DFT results

Compound & Case & Theory & Remark & ¹⁷O NMR quadrupolar coupling parameter C_Q [MHz] & Quadrupolar asymmetry parameter η_Q \\
\hline
a-InGaZnO₄ (cooling rate 3 K/ps) & O atom (bonded to 2 In and 2 Ga; 3.70 Å from the defect) at an O vacancy (charge 0; the missing O was bonded to 3 Ga; nearest metals Ga at 1.7 Å, Ga at 1.9 Å, Ga at 2.4 Å, Ga at 2.8 Å and Zn at 3.3 Å) & r2SCAN & such values missed their lab check; a learned potential made the glass & 3.13 & 0.39 \\